First-principles data

* tetragonal Pt₅CoFe₄ (No. 123), (110) facet, 3.8 Å thick layer: DFT-PBEsol theoretical band gap 0.00 eV
* hexagonal WNbS₄ (No. 187), neutral vacancy on the W sublattice, 24-atom simulation cell: PBE+D3(BJ) mean radial displacement of the defect's first coordination shell (positive outward) 0.038 Å, maximum atomic displacement in the host lattice 0.084 Å
* orthorhombic GaIn₂PAs₂ (No. 44): DFT-PBEsol a 4.138 Å, b lattice parameter 4.157 Å, unit-cell edge length c 17.68 Å
* Y6TaNbO14 (C2/m): MACE-MPA-0 (machine-learned potential) bulk modulus B 158 GPa
* trigonal WSeTe (No. 164): PET-OMat-S+D3(BJ) (machine-learned potential) cell volume per atom 22.2 Å3/atom
* orthorhombic Ti₃NbSi₄ (No. 47), neutral vacancy on the Nb sublattice, 32-atom supercell, referenced to the pure elements: PET-OMat-S (machine-learned potential) defect formation enthalpy ΔHf 1.68 eV
* NiCo₄Fe₂, (100) film, around 10 Å in thickness, indices relative to the ordered structure's axes, outermost Co exchanged for Mn: DFT (r2SCAN) net magnetic moment μ 2.26 μ_B/atom
* HfGeTe4 (Cmc21), neutral Ge vacancy, 36-atom cell: DFT-PBE (remark: doubtful: the moment doesn't fit the electron count, so bands are partly filled on this k-mesh) net spin magnetization integrated over the cell 0.822 Bohr magnetons, largest local magnetic moment (spin contribution) 0.354 Bohr magnetons
* Sb₄Se₃S₃, sheet: PET-OMAD-S (machine-learned potential) (remark: doubtful: the cell and its end members may not have kept one structure) alloy formation energy referenced to the corresponding Sb₂S₃ and Sb₂Se₃ sheets 7.906 meV atom⁻¹
* monoclinic BiSb₃S₃Te₃ (No. 8), sheet, layer count 1: r2SCAN+D3(BJ) (remark: doubtful) electron affinity 4.55 eV
* orthorhombic MoTiP₂ (No. 44), (010) facet, 6.6 Å thick layer: DFT-PBEsol (remark: doubtful: the average over energy may be far from the value at the Fermi level itself, and can even change the other way) electronic density of states near the Fermi level (within about 0.2 eV) 0.742 states/eV per atom
* tetragonal Al₂CoRu (No. 123), (110) facet, 6.2 Å thick layer: DFT (LDA) electronic density of states near the Fermi level (within about 0.2 eV) 1.065 states/eV per atom, spin polarisation near the Fermi level -23.86 %, largest local magnetic moment (spin contribution) 0.411 Bohr magnetons